Simulation summary

Ni2MgCa2(100) surface (Immm, no. 71), slab thickness = 8.3 Å by vdW-DF-cx => work function 3.19 eV
Ti2Al (P-62m), (10-10) surface, 13.0 Å film by SG4 => work function 3.36 eV
Bi3Pd4(101) surface (I4/mmm, no. 139), slab thickness = 3.5 Å by DFT (PBEsol) => work function 4.50 eV
MoNbN(11-20) surface (P3m1, no. 156), slab thickness = 4.6 Å by MS0 => work function 3.58 eV